Simulation summary

* cubic Y2O3, vanadium atom occupying an yttrium lattice site, Y site with O coordination number 6 and average bond distance 2.28 Å, supercell moment 1 μB for charge +3, 0 μB for charge +2: DD-r²SCAN (remark: the host itself traps this carrier about as well) (3+/2+) charge transition level above the VBM 1.04 eV, (3+/2+) charge transition level below the CBM 5.78 eV
* α-quartz SiO2 (space group P3_221), magnesium–lithium complex (Mg_Si–Li_i), spin magnetic moments of 1 and 0 μB in charge states 0 and -1, respectively: DD-r²SCAN (0/-) charge transition level above the VBM 3.86 eV, (0/-) charge transition level below the CBM 6.72 eV
* an extra Ir atom in organosilicate glass (SiCOH) with one methyl group to each Si, mean over cells' lowest sites: r2SCAN (remark: not checked against measurements; the glass is a bond-switching model) (+/0) charge transition level above the VBM 2.38 eV, (0/-) charge transition level above the VBM 3.68 eV
* wurtzite BeO (space group P6_3mc), missing oxygen atom (VO), spin magnetic moments of 0 and 1 μB in charge states +2 and +1, respectively: HISS (remark: this method missed its lab check) (2+/+) charge transition level above the VBM 4.74 eV, (2+/+) charge transition level below the CBM 6.10 eV